First-principles data

N,N'-dimethylacetamidinate on CoAl(110) with mixed Al–Co termination, 1.6 nm² cell, Me-amd: N,N'-dimethylacetamidinate by RPBE//rev-vdW-DF2 (remark: not checked against measurements; the surface itself rearranges; a forced packing, past saturation; the program warned about an electronic state) -> coverage-dependent average formation energy per adsorbate, θ = 4.4 nm⁻², relative to CH₄, NH₃ and H₂ in the gas phase 6.68 eV
NH adlayer on the Si-terminated NiSi₂ (111) facet, 1.15 nm² surface supercell by RPBE//rev-vdW-DF2 (remark: not checked against measurements; lies above a mixture of thinner and denser layers in rev-vdW-DF2) -> ΔE_f per adsorbate at 3.5 nm^-2 vs. NH₃(g) and H₂(g), mean 0.69 eV
Al/Ni-terminated NiAl(110) with an adlayer of C atoms, 0.94 nm² surface supercell by rev-vdW-DF2 (remark: not checked against measurements) -> ΔE_f per adsorbate at 1.1 nm^-2 vs. CH₄(g) and H₂(g), mean 2.02 eV, ΔE_f per adsorbate at 4.3 nm^-2 vs. CH₄(g) and H₂(g), mean 2.45 eV
an adlayer of atomic B on W(110), 1.14 nm² cell by rev-vdW-DF2 -> ΔE_f per adsorbate at 0.9 nm^-2 vs. BH₃(g) and H₂(g), mean -1.21 eV, ΔE_f per adsorbate at 5.3 nm^-2 vs. BH₃(g) and H₂(g), mean -1.57 eV, ΔE_f per adsorbate at 7.9 nm^-2 vs. BH₃(g) and H₂(g), mean -1.57 eV, ΔE_f per adsorbate at 14.9 nm^-2 vs. BH₃(g) and H₂(g), mean -1.48 eV, ΔE_f per adsorbate at 16.7 nm^-2 vs. BH₃(g) and H₂(g), mean -1.46 eV, ΔE_f per adsorbate at 23.7 nm^-2 vs. BH₃(g) and H₂(g), mean -1.44 eV
Ti₅Si₃(0001) slab with Si/Ti termination and a CHC adsorbate layer, 1.44 nm² surface supercell by optB88-vdW//rev-vdW-DF2 (remark: not checked against measurements; the surface itself rearranges; a forced packing, past saturation; its magnetic state may differ from rev-vdW-DF2's; the program warned about an electronic state) -> ΔE_f per adsorbate at 9.0 nm^-2 vs. CH₄(g) and H₂(g), mean 3.05 eV
aluminum adlayer on Al₃Sc(111) with mixed Al/Sc termination, 1.16 nm² surface supercell by RPBE//rev-vdW-DF2 (remark: not checked against measurements) -> adlayer formation energy per adsorbate at 0.9/nm², with bulk Al as the reference state 0.10 eV, adlayer formation energy per adsorbate at 13.8/nm², with bulk Al as the reference state -0.07 eV, adlayer formation energy per adsorbate at 16.4/nm², with bulk Al as the reference state 0.02 eV
cobalt adlayer on CoSi₂(110) with mixed Co/Si termination, 1.21 nm² surface supercell by optB88-vdW//rev-vdW-DF2 (remark: not checked against measurements; lies above a mixture of thinner and denser layers in rev-vdW-DF2) -> adlayer formation energy per adsorbate at 7.4/nm², with bulk Co as the reference state -0.22 eV, adlayer formation energy per adsorbate at 12.4/nm², with bulk Co as the reference state 0.19 eV
an adlayer of atomic P on Ni-terminated δ-Ni2Si(100) (axes b < a < c), 1.05 nm² cell by RPBE//rev-vdW-DF2 (remark: not checked against measurements) -> ΔE_f per adsorbate at 15.3 nm^-2 vs. PH₃(g) and H₂(g), mean -0.16 eV
P adlayer on the Si-terminated Mo₅Si₃(110) surface, 1.01 nm² surface supercell by optB88-vdW//rev-vdW-DF2 (remark: not checked against measurements) -> ΔE_f per adsorbate at 15.9 nm^-2 vs. PH₃(g) and H₂(g), mean -0.33 eV, ΔE_f per adsorbate at 16.9 nm^-2 vs. PH₃(g) and H₂(g), mean -0.30 eV, ΔE_f per adsorbate at 17.9 nm^-2 vs. PH₃(g) and H₂(g), mean -0.23 eV
acetylacetonate (acac) adlayer on Al/Ir-terminated IrAl(110), 1.79 nm² cell, acac: acetylacetonate by optB88-vdW//rev-vdW-DF2 (remark: not checked against measurements) -> coverage-dependent average formation energy per adsorbate, θ = 0.6 nm⁻², relative to CH₄, H₂O and H₂ in the gas phase 3.72 eV, coverage-dependent average formation energy per adsorbate, θ = 1.1 nm⁻², relative to CH₄, H₂O and H₂ in the gas phase 3.66 eV, coverage-dependent average formation energy per adsorbate, θ = 1.7 nm⁻², relative to CH₄, H₂O and H₂ in the gas phase 3.69 eV, coverage-dependent average formation energy per adsorbate, θ = 2.2 nm⁻², relative to CH₄, H₂O and H₂ in the gas phase 3.67 eV, coverage-dependent average formation energy per adsorbate, θ = 2.8 nm⁻², relative to CH₄, H₂O and H₂ in the gas phase 3.77 eV, coverage-dependent average formation energy per adsorbate, θ = 3.4 nm⁻², relative to CH₄, H₂O and H₂ in the gas phase 4.05 eV
surface-bound NH₂ on the (211) facet of iridium, 1.09 nm² surface supercell by rev-vdW-DF2 -> ΔE_f per adsorbate at 12.8 nm^-2 vs. NH₃(g) and H₂(g), mean -0.15 eV
an adlayer of SiH on Mo(110), 1.12 nm² cell by RPBE//rev-vdW-DF2 -> ΔE_f per adsorbate at 0.9 nm^-2 vs. SiH₄(g) and H₂(g), mean -1.20 eV, ΔE_f per adsorbate at 2.7 nm^-2 vs. SiH₄(g) and H₂(g), mean -1.24 eV, ΔE_f per adsorbate at 5.3 nm^-2 vs. SiH₄(g) and H₂(g), mean -1.23 eV, ΔE_f per adsorbate at 8.0 nm^-2 vs. SiH₄(g) and H₂(g), mean -1.19 eV, ΔE_f per adsorbate at 10.7 nm^-2 vs. SiH₄(g) and H₂(g), mean -1.07 eV, ΔE_f per adsorbate at 12.5 nm^-2 vs. SiH₄(g) and H₂(g), mean -0.89 eV
overlayer of NH on the Si-terminated hexagonal MoSi₂(101̄1) surface, 1.07 nm² surface supercell by r2SCAN+rVV10//rev-vdW-DF2 (remark: not checked against measurements; the surface itself rearranges; lies above a mixture of thinner and denser layers in rev-vdW-DF2; may be far too high, as forms that rebuild the surface were set aside) -> ΔE_f per adsorbate at 16.9 nm^-2 vs. NH₃(g) and H₂(g), mean -0.28 eV
an adlayer of Al(CH3) on Co(0001), 0.85 nm² cell by optB88-vdW//rev-vdW-DF2 (remark: not checked against measurements) -> mean reaction energy per adsorbate for forming the adlayer from Al(s), CH₄(g) and H₂(g), at 9.4 nm⁻² -0.61 eV, mean reaction energy per adsorbate for forming the adlayer from Al(s), CH₄(g) and H₂(g), at 10.6 nm⁻² -0.43 eV
Al-terminated γ-TiAl(110) bearing an OH adlayer, 1.37 nm² surface supercell by rev-vdW-DF2 (remark: not checked against measurements; the surface itself rearranges) -> ΔE_f per adsorbate at 15.3 nm^-2 vs. H₂O(g) and H₂(g), mean -1.46 eV, ΔE_f per adsorbate at 17.5 nm^-2 vs. H₂O(g) and H₂(g), mean -1.41 eV, ΔE_f per adsorbate at 18.3 nm^-2 vs. H₂O(g) and H₂(g), mean -1.34 eV
N,N'-dimethylacetamidinate on NiSi(111) with mixed Ni–Si termination, 1.16 nm² cell, Me-amd: N,N'-dimethylacetamidinate by r2SCAN+rVV10//rev-vdW-DF2 (remark: not checked against measurements) -> coverage-dependent average formation energy per adsorbate, θ = 0.9 nm⁻², relative to CH₄, NH₃ and H₂ in the gas phase 2.70 eV, coverage-dependent average formation energy per adsorbate, θ = 1.7 nm⁻², relative to CH₄, NH₃ and H₂ in the gas phase 2.90 eV, coverage-dependent average formation energy per adsorbate, θ = 2.6 nm⁻², relative to CH₄, NH₃ and H₂ in the gas phase 2.99 eV, coverage-dependent average formation energy per adsorbate, θ = 3.5 nm⁻², relative to CH₄, NH₃ and H₂ in the gas phase 3.42 eV